Compound; Symmetry; System; Theory; Remark; Surface formation energy [J/m^2]
silver tantalum oxide (Ag9Ta8O24); R-3; (10-14) facet; r2SCAN; perhaps lowered by a distortion; 0.5
AlLaO6SrTi(110) surface; P4mm; -; r2SCAN; -; 1.4